formula & space group & theory & result \\
\hline
nickel palladium fluoride Ni$_2$PdF$_6$ & P4$_2$/mnm & r²SCAN+U & largest magnetic moment from the spin density integrated over an atomic sphere 1.74 Bohr magnetons; avg. spin splitting (VBM − 1 eV to VBM) 0.049 eV; average spin splitting within 1 eV above the conduction band minimum 0.069 eV; energy of the lowest competing magnetic order relative to the lowest altermagnetic order 4.3 meV per magnetic atom \\
chromium iron boride Cr$_9$FeB$_6$ & I4/m & r2SCAN meta-GGA & largest magnetic moment from the spin density integrated over an atomic sphere 1.99 Bohr magnetons \\
Fr2UF7 & C2/c & r²SCAN+U & largest magnetic moment from the spin density integrated over an atomic sphere 0.87 Bohr magnetons \\
Mn$_2$FeIr intermetallic & I4/mmm & r2SCAN meta-GGA & largest magnetic moment from the spin density integrated over an atomic sphere 3.53 Bohr magnetons \\